DFT results

hybrid DFT (HSE06) gives Y3Mg2Al (space group P4/mmm) a calculated band gap of 0.0 eV.
HISS predicts that ordered Ba2Mg0.5Zn0.5 (space group P4/mmm) has an elastic stiffness coefficient c33 of 21.30 GPa, an elastic stiffness coefficient c44 of 8.50 GPa, a Poisson's ratio (Voigt–Reuss–Hill average) of 0.207, a longitudinal sound speed in the polycrystalline material of 2.647 km/s, a transverse sound velocity vt of the polycrystalline aggregate of 1.609 km/s and a Debye temperature (elastic) of 145.6 K.
hybrid DFT (HSE06) gives Pt2AuAl (space group P4/mmm) (fixed Pt2CuAl cell) a frequency of the lowest Γ-point optical mode (negative values denote imaginary frequencies) of 98.37 cm-1.
DFT-PBEsol gives ordered Hf0.5Ti1.5Ge (space group Fmm2) a longitudinal sound speed in the polycrystalline material of 5.868 km/s, a transverse sound velocity vt of the polycrystalline aggregate of 3.529 km/s and a Debye temperature (elastic) of 455.7 K.
hybrid DFT (HSE06) predicts that CsCdBi (space group P4/nmm) has a ΔEf of -0.4 eV/atom.
HSE12 predicts that In2GaAs2Sb (space group P3m1) (uniaxial strain ∥ [0001]: -0.8%) has a calculated band gap of 0.0 eV.
DFT-PBEsol gives BaSrSbF (space group P4/nmm) an elastic stiffness coefficient c13 of 23.21 GPa, an elastic stiffness coefficient c33 of 48.01 GPa, an elastic stiffness coefficient c44 of 10.31 GPa, a Poisson's ratio (Voigt–Reuss–Hill average) of 0.321, a longitudinal sound speed in the polycrystalline material of 3.082 km/s and a transverse sound velocity vt of the polycrystalline aggregate of 1.584 km/s.
DD-RSH-CAM gives ScAl2N3 (space group I-4m2) (uniaxially strained by +2% along [001], zero transverse strain) a calculated Eg^dir of 4.252 eV.
WC predicts that Sc2PdAg (space group Fm-3m) has a cell volume per atom of 18 A^3/atom.
CAM-B3LYP+SOC gives Cd2GeSe4 (space group I-42m) (+1.6% biaxial strain in the (001) plane) a calculated band gap of 4.6 eV.
HISS gives RbIn2BiI6 (space group R3) (remark: without LO-TO splitting) a highest Γ-point phonon frequency of 111 cm-1.
SCAN+rVV10 gives Ti3Co2PtGe3 (space group R32) a magnetization M of 0.3 μB/atom.
hybrid DFT (HSE06) predicts that MnGa2Al6 (space group P-62m) has a cell volume per atom of 16 A^3/atom.
hybrid DFT (HSE06) gives ordered Si0.5Ge0.25Sn0.25 (space group R3m) (at 2 GPa) a calculated band gap of 0.5 eV.
MACE-MPA-0 (machine-learned potential) gives Sr2Au2AsPO8 (space group Amm2) (remark: without LO-TO splitting) a highest Γ-point phonon frequency of 904 cm-1.
rev-vdW-DF2 predicts that RhPt2Al2 (space group C2/m) has an electronic DOS in a window of about ±0.4 eV centered on the Fermi energy of 0.234 states/eV per atom.